Computed values

At the DFT-r2SCAN level, YPSe (P21/m, No. 11) shows an elastic stiffness C46 of 2.8 GPa. According to r2SCAN+rVV10, ZnRe2O8 (P-3m1) has an ab-plane hole mass of 3.0 m_e and an effective hole mass along the crystallographic c axis of 3.6 m_e. At the DFT-r2SCAN level, CaRhGa2 (Pnma, No. 62) shows an interband imaginary permittivity ε″ at 0.5 eV of 38, an interband imaginary permittivity ε″ at 0.75 eV of 40, an interband imaginary permittivity ε″ at 1 eV of 35, an interband imaginary permittivity ε″ at 1.25 eV of 30, an interband imaginary permittivity ε″ at 1.5 eV of 24 and an interband imaginary permittivity ε″ at 2 eV of 20. At the r2SCAN+U level, Co2Ge3O8 (C2/m, No. 12) shows an elastic stiffness C46 of -12.8 GPa. According to r2SCAN+U, fenaksite (KNaFeSi4O10) has an electron band mass of 0.54 m_e. At the DFT-r2SCAN level, Sc4SnC2As (P-6m2) shows a modulus of the arsenic nuclear quadrupole coupling e²Qq/h of 144 MHz and a max. NQR freq. (As) of 72.0 MHz. At the DFT-HSE06 level, LiV3Co4Sb4 (I-42m, No. 121) shows a calculated energy band gap of 1.27 eV. According to r2SCAN+U, MnFeNb4O12 (P21, No. 4) has a bandgap pressure coefficient αP of -34.0 meV/GPa, a calculated hydrostatic deformation potential of the gap (dE_g/dlnV) of 5.13 eV, a logarithmic volume derivative of the magnetic moment of 0.06 and an inverse volume compressibility of 151 GPa. At the r2SCAN+rVV10 level, Ba2La4Bi3N2 (I4/mmm, No. 139) shows a free-carrier plasma energy without interband screening of 1.68 eV, a smallest principal Drude plasma energy ħω_p of 0.34 eV, a first (lowest) plasmon energy of 10.40 eV, a fraction of incident sunlight absorbed by an opaque specimen of 67 %, a T_vis of a 10 nm film of 46 % and an energy width ΔE of the hyperbolic window of 0.17 eV. According to r2SCAN+rVV10, CsIrHBr6 (P1, No. 1) has a me* (4° from a*) of 3.0 m_e, an electron effective mass at 4° from [011] of 19 m_e and an electron effective mass at 8° from [01−1] of 36 m_e. According to DFT-HSE06, Ca2HgOsO6 (R3, No. 146) has a calculated direct gap Eg^dir of 1.41 eV. According to DFT-r2SCAN, YSc2B6 (P6/mmm, No. 191) has a calculated energy band gap of 0.00 eV. According to DFT-r2SCAN, Na2CuRhCl6 (R3, No. 146) has an energy separation between the two highest valence bands of 0.00 eV. At the DFT-r2SCAN level, La5IrGa2 (Pbam) shows a nearest-neighbour La–Ir distance of 2.77 Å and a nearest-neighbour La–Ga distance of 3.21 Å. At the DFT-r2SCAN level, BaCa2LaPt (P4/mmm) shows a nearest-neighbour La–Pt distance of 2.82 Å, a nearest-neighbour Ca–Pt distance of 2.94 Å and a nearest-neighbour Ba–Ca distance of 4.07 Å. At the DFT-r2SCAN level, Pd5In2Sb (I4/mmm, No. 139) shows an interband imaginary permittivity ε″ at 3 eV of 9.0 and an interband imaginary permittivity ε″ at 5 eV of 7.2. At the r2SCAN+rVV10 level, Bi2MnS4 (Fd-3m, No. 227) shows an electron band mass of 0.56 m_e. According to DFT-r2SCAN, Hf2Rh5Pt (Pbam, No. 55) has an optical dielectric constant (real part, 633 nm) of -6.5 and an imaginary part of the dielectric constant at a wavelength of 633 nm of 16. At the r2SCAN+rVV10 level, La5In2Se2 (Cmce, No. 64) shows a cell volume per atom of 30.0 Å3/atom. According to r2SCAN+rVV10 shifted to the HSE06 gap, RbBeBr3 (C2/m) has a refractive index at 589 nm at 44° to the c axis of 1.75, a principal refractive index at 589 nm (46° from a) of 1.78 and a refractive index for 589 nm light polarised parallel to the b-axis of 1.78. At the DFT-HSE06 level, Ag3BiTe4 (Pmn21, No. 31) shows a calculated energy band gap of 0.00 eV. According to DFT-r2SCAN, BaCa2LaNi (P4/mmm, No. 123) has a number of electrons outside the atoms per formula unit of 0.22. According to DFT-r2SCAN, Na4Pu3AsS8 (R-3m, No. 166) has a nearest-neighbour As–S distance of 2.65 Å, a nearest-neighbour Pu–S distance of 2.78 Å and a nearest-neighbour Na–S distance of 2.90 Å. According to DFT-r2SCAN, Sc2PdZn (P4/mmm, No. 123) has a cell volume per atom of 18.1 Å3/atom.